Ge2N2O (010) in Cmc21, film 5.8 angstroms in thickness
functional: DFT-PBE
mean nearest-neighbor separation: 1.788 Å
film thickness t from the outermost nuclear positions: 4.394 Å
shortest interatomic distance: 1.754 Å

dipalladium silicide (10-10) in P-62m, film 11.2 angstroms in thickness
functional: DFT-PBEsol
mean nearest-neighbor separation: 2.409 Å
film thickness t from the outermost nuclear positions: 9.639 Å
shortest interatomic distance: 2.353 Å